formula; space group; method; calculated min. direct gap [eV]
Ag1 Cl3 K2; P-3m1; GW (G₀W₀@PBE); 4.896